Q: What does SevenNet-l3i5 (machine-learned potential) give for RhCo<sub>4</sub>Al<sub>7</sub> in Pmmm?
A: The Hill-averaged shear modulus G<sub>H</sub> is 64.72 GPa and the Hill Young's modulus E<sub>H</sub> is 167.6 GPa.